Calculated properties

[DFT-r2SCAN] trigonal Hg5ZnTe6 (space group P3m1), neutral missing Hg atom (v_Hg) (site 5 of 5), 48-site supercell (remark: doubtful: the moment doesn't fit the electron count, so bands are partly filled on this k-mesh): cell spin magnetic moment = 1.27 μ_B, maximum site-projected spin moment = 0.089 μ_B
[DFT-r2SCAN] orthorhombic Hf2TiNi4Si4 (space group Immm), neutral missing Si atom (v_Si) (next to 2 Hf, 6 Ni and 1 Ti), 33-site supercell, all Δμ = 0 relative to the elemental phases: formation energy E_f = 3.7 eV